First-principles data

Y/Nb co-doped tetragonal ZrO2 (P42/nmc) with 6.25% Y and 6.25% Nb on the cation sites, fully relaxed, single Zr28Y2Nb2O64 SQS | PBEsol (remark: the same calculation in r2SCAN+rVV10 missed its lab check) | total energy difference with respect to the polar Pca2_1 polymorph 11.5 meV per formula unit
a single Ta adatom on bare tetragonal W2N(001), of the β-Mo2N type | rev-vdW-DF2 (remark: the same calculation in r2SCAN+rVV10 missed its lab check on barriers; the adatom is metastable, as it's lower once it enters or rearranges the surface; it may sink or react before it hops; the surface is metastable, as it has a lower form) | activation energy for adatom hopping along the easiest direction 1.180 eV
aqueous HF + H3PO4 etch step that breaks the Si-O bond of the SiO2 model cluster Si(OSiH3)2(OH)-OSiH3, reactants plus 3 explicit H2O, preformed etchant complex conc. 1 M, associative mechanism | ωB97M-V/C-PCM//B3LYP-D4 (remark: this method missed its lab check) | G(reactant complex) − G(separated reactants) at 25 °C 43.8 kJ/mol | relative Gibbs energy of TS1 (Si-F formation, 25 °C, separated reactants taken as zero) 68.3 kJ/mol | Gibbs free energy of the first intermediate (adduct) relative to the separated reactants at 25 °C 54.6 kJ/mol | Gibbs free energy of the second intermediate (adduct) relative to the separated reactants at 25 °C 44.2 kJ/mol | G(TS3, Si-O breaking) − ΣG(isolated reactants) at 25 °C 46.1 kJ/mol | product-complex free energy at 25 °C, referenced to the free reactants 27.2 kJ/mol
gaseous Ru(EtCp), name: (ethylcyclopentadienyl)ruthenium | PBE0-D3(BJ)//ωB97X-D3(BJ) | E_el(quartet) − E_el(doublet) 0.32 eV
bare C54 TiSi2(001) surface, tricarbonyl(trimethylenemethane)ruthenium adsorbed on a full inhibitor layer of butylphosphonic acid (bound by BuPO3H2 → PC4H10O3* + H*; 3.8 per nm²), 1.57 nm² surface unit cell | r²SCAN+rVV10 (remark: not checked against measurements; the slab has a lower form) | adsorption energy for molecular (undissociated) adsorption, negative if favourable -0.73 eV
a-Si3N4 with 4.3 NH2/nm² and 4.3 NH/nm², reaction [CHO2]* + Ru(EtCp)2 → EtCp* + [CHO2]Ru(EtCp) (Ru(EtCp)2 = bis(ethylcyclopentadienyl)ruthenium) at a full inhibitor layer of HCOOH (bound by HCOOH + NH2* → CHO2* + NH3; 4.3 per nm²), less one molecule per cell,, 1.16 nm² surface unit cell | r²SCAN+rVV10 (remark: not checked against measurements; its edge-sharing tetrahedra may be unusually reactive; one patch of a glass that a learned potential made; the slab has a lower form) | ΔE_rxn (separated reactants → adsorbed products) 2.18 eV | energy of the separated products relative to the separated reactants 2.79 eV
a-InGaZnO (In:Ga:Zn = 2:1:1), O atom (bonded to 2 In, 1 Ga and 1 Zn; 2.88 Å from the defect) at interstitial H (charge +1; as a hydroxyl; nearest metals Zn at 2.4 Å, Ga at 2.5 Å, In at 2.6 Å, In at 2.7 Å and In at 2.7 Å) | LAK on r²SCAN geometries (remark: such values missed their lab check; a learned potential made the glass; the sign means little, as η is near 1) | nuclear quadrupole coupling constant C_Q of ¹⁷O 2.13 MHz
the first transition state in the aqueous cleavage of the Si-O bond of Si(C2H5)(OH)2-OSiH3 (a cluster model of a low-k film or a silane's monolayer) by F⁻, 3 further explicit waters, etchant at 1 mol/L, associative path; at this point: Si-F forms | ωB97M-V/SMD//B3LYP-D4 | Wiberg bond order between the central Si and the leaving O 0.64 | central Si atomic charge (IAO) 1.80 e | leaving O atom charge (IAO) -1.03 e | Wiberg bond index of the forming Si–F bond 0.20